Calculations on Sr2CaTi3O9 (P4/mmm) (at 1.5 GPa) with PBEsol yield a computed smallest direct gap of 2.222 eV.
Calculations on LiBTe2 (R3m) with PBEsol yield a density of states within about 0.2 eV of the Fermi level of 0.288 states/eV per atom and a mean Fermi velocity of 3.441 10⁵ m/s.
Calculations on Al2Ga2P3As (Pm, no. 6) (pressurized to 1 GPa) with PBE yield a hole mass (harmonic mean over directions) of 0.292 m_e.
With RPBE, we obtain for GeZr2O6 (C2, no. 5) a formation energy of -2.56 eV per atom.